compound	space group	system	method	true compressive stress (at 12% compressive strain) [GPa]	true compressive stress (at 14% compressive strain) [GPa]	true compressive stress (at 16% compressive strain) [GPa]	true compressive stress (at 18% compressive strain) [GPa]	true compressive stress (at 20% compressive strain) [GPa]	true compressive stress (at 22% compressive strain) [GPa]
AlAs (aluminium arsenide)	F-43m	under [100] uniaxial compressive stress	DFT (PBEsol)	5.79	6.29	6.67	6.89	6.98	6.94